1. gas-phase dissociative electron attachment e⁻ + Ti(C5Me5)(OMe)3 → Ti(C5Me5)(OMe)2 + OCH3⁻: ωB97M-V//ωB97X-D3(BJ) (remark: not checked against measurements) thermodynamic threshold energy at 0 K 2.04 eV
2. clean Mo(110) surface, surface Mo atom (bonded to 10 Mo, and to 5 C of the adsorbate; 0.3 Å above the adsorbate-free surface's top heavy atom) beside the adsorbed product of the step C5H5* → C5H4* + H* (earlier: Cp is adsorbed alone), coverage 0.89 per nm²: r2SCAN on r2SCAN+rVV10 geometries (remark: the product may have lower forms) ground-state partial charge on Mo from Bader analysis 0.43 e, Bader charge of Mo with the core hole (hole charge included) -0.02 e
3. decomposition of surface-bound SiH2 to surface-bound SiH and hydrogen adatom on W(110): optB88-vdW//rev-vdW-DF2 (remark: not checked against measurements) ΔE_rxn (species adsorbed separately) -0.43 eV
4. zirconium trialuminide in I4/mmm, Zr-on-Al antisite, site of multiplicity 4 and symmetry -4m2, D023 structure: r2SCAN + dilute-defect thermodynamics (remark: not checked against measurements) effective formation energy at 300 °C in the stoichiometric crystal 1.98 eV, Arrhenius formation energy at 300 °C in Al-rich material (0.2 at.% excess Al) 4.09 eV, Arrhenius formation energy at 300 °C in Zr-rich material (0.2 at.% excess Zr) 0.34 eV